First-principles data

We ran PBEsol+DMFT on a chromium-for-copper substitution (CrCu) in copper(I) tetracyanoborate (CuBC$_4$N$_4$) (space group P$\bar{4}$3m) (1 in 4) and found that its largest lasting magnetic moment of any d shell in the paramagnetic regime is 4.538 μ_B and its max. d-shell μ$_{inst}$ is 4.591 μ_B.

We ran optB88-vdW on RhPd$_5$ (space group Cmmm) and found that its average DOS within approximately ±0.2 eV of the Fermi level is 2.042 states/eV per atom.

When a nanosheet of Mo$_2$Se$_3$Te (space group P2/m) (1 layer) is calculated with HSE12s (remark: doubtful), the ionisation energy is 5.8 eV.

When a neutral vacant nitrogen site (VN) (site 3 of 5) in CsSrN$_9$ (space group C2/c) (44-atom cell, from the pure elements) is calculated with r2SCAN+D3(BJ) (remark: doubtful: it includes the strain energy of another functional's geometry), the E$_{form}$ is 0.5 eV.